Sr2HfTiO6 (space group Amm2), started as Cm; r²SCAN (remark: doubtful); shortest interatomic distance involving Ti 1.856 angstrom
monoclinic TiO; GGA-PBEsol; shortest interatomic distance involving Ti 1.973 angstrom
bronze-phase TiO2; GGA-PBEsol; shortest interatomic distance involving Ti 1.764 angstrom